the 1L WSSe (Se side down)/Ti(10-11) interface was studied in r²SCAN+rVV10 with HSE06 band edges (remark: this method failed a lab check: a barrier's change between two contacts, against spectra), where its electron barrier equals 0.849 eV and its hole barrier equals 1.08 eV.
Within r²SCAN+rVV10 with HSE06 band edges, YScO3(110) [Pnma] covered by La(0001) [P6_3/mmc] (remark: this method failed a lab check: a barrier's change between two metals on one substrate) is found to have an electron barrier of 1.86 eV and a hole barrier of 4.45 eV.
Within r²SCAN+rVV10 with HSE06 band edges, GaP(100) [F-43m] covered by CuTe(001) [Pmmn], coincidence cell 3 (remark: this method failed a lab check: a barrier's change between two metals on one substrate) is found to have an electron barrier of 2.02 eV and a hole barrier of 0.195 eV.
Ba2HfS4(001) [I4/mmm] covered by Mg(0001) [P6_3/mmc] was studied in r²SCAN+rVV10 with HSE06 band edges (remark: this method failed a lab check: a barrier's change between two metals on one substrate), where its electron barrier equals -0.398 eV and its hole barrier equals 2.02 eV.
Within r²SCAN+rVV10 with HSE06 band edges, MgBr2(0001) [P-3m1] covered by Co(0001) [P6_3/mmc] (remark: this method failed a lab check: a barrier's change between two metals on one substrate) is found to have an electron barrier of 1.21 eV and a hole barrier of 4.24 eV.
Li(110) on top of LaOCl(001) (matlockite type) was studied in r²SCAN+rVV10 with HSE06 band edges, where its electron barrier equals 0.589 eV.
P42/mnm RuO2(100) on F-43m GaP(110) was studied in r²SCAN+rVV10 with HSE06 band edges (remark: this method failed a lab check: a barrier's change between two metals on one substrate), where its electron barrier equals 1.51 eV and its hole barrier equals 0.699 eV.
LaCuOS(102) [P4/nmm] covered by HfTe3(001) [P2_1/m] was studied in r²SCAN+rVV10 with HSE06 band edges (remark: this method failed a lab check: a barrier's change between two metals on one substrate), where its electron barrier equals 2.22 eV and its hole barrier equals 0.639 eV.
TeO2(100) [P4_12_12] covered by Nb3Au(100) [Pm-3n] was studied in r²SCAN+rVV10 with HSE06 band edges (remark: this method failed a lab check: a barrier's change between two metals on one substrate), where its electron barrier equals 1.09 eV and its hole barrier equals 3.04 eV.
Within r²SCAN+rVV10 with HSE06 band edges, ZnCN2(110) [I-42d] covered by LiPd(10-10) [P-6m2] (remark: this method failed a lab check: a barrier's change between two metals on one substrate) is found to have an electron barrier of 2.71 eV and a hole barrier of 2.21 eV.
YTaO4(001) [P2/c] covered by ZrB12(100) [Fm-3m] was studied in r²SCAN+rVV10 with HSE06 band edges (remark: this method failed a lab check: a barrier's change between two metals on one substrate), where its electron barrier equals 1.01 eV and its hole barrier equals 4.62 eV.
the 1L HfSe2/VSe2 interface was studied in r²SCAN+rVV10 with HSE06 band edges (remark: this method failed a lab check: a barrier's change between two contacts, against spectra), where its electron barrier equals 0.455 eV and its hole barrier equals 0.681 eV.
TiSi on top of BeTe(110) was studied in r²SCAN with HSE06 band edges (remark: this method failed a lab check: a barrier's change between two contacts on one III–V crystal; this method failed a lab check: a barrier's change between two nitrides or other such compounds on Si or Ge), where its electron barrier equals 1.42 eV and its hole barrier equals 0.992 eV.
In on ZnSe(110) was studied in r²SCAN with HSE06 band edges (remark: this method failed a lab check: a barrier's change between two contacts on one III–V crystal; this method failed a lab check: a barrier's change between two nitrides or other such compounds on Si or Ge), where its electron barrier equals 0.421 eV and its hole barrier equals 1.87 eV. In the lab, In on ZnSe shows a Schottky barrier for electrons of 0.91 eV (300 K, n-type; average where reported values spread).
GaAs(110) [F-43m] covered by V3B4(001) [Immm] was studied in r²SCAN+rVV10 with HSE06 band edges (remark: this method failed a lab check: a barrier's change between two metals on one substrate), where its electron barrier equals 0.671 eV and its hole barrier equals 0.635 eV.
Within r²SCAN+rVV10 with HSE06 band edges, La2Si2O7(011) [P2_1/c] covered by Pd2B(101) [Pnnm] (remark: this method failed a lab check: a barrier's change between two metals on one substrate) is found to have an electron barrier of 4.11 eV and a hole barrier of 2.84 eV.